F on N's site with added H near the interface of Si3N4 on the polar faces of GaN, 1.2 Å into the GaN from interface 1, the Ga face, (0001), of GaN against Si3N4; HSE06 (remark: one site in one model; not checked against measurements); binding energy (bound if positive) versus interstitial H at a depth of 4.9 Å in GaN, Fermi energy at the CBM of GaN: 1.30 eV